Calculated properties

the reaction CH3C(CH2)NCCH3* → CH3CNC(CH2)CH2* + H* on Co/Si-terminated CoSi2(110); rev-vdW-DF2 (remark: not checked against measurements; the surface itself rearranges); ΔE of reaction with adsorbates at infinite separation 0.10 eV